Within PBEsol+DMFT, a neutral Mn-on-Ga antisite in MoMnGaN (P-3m1) (32-atom cell) is found to have a long-time d-shell moment in the paramagnet (maximum over sites) of 3.476 Bohr magnetons and a maximum short-time (τ = 0) d-shell moment of 3.646 Bohr magnetons.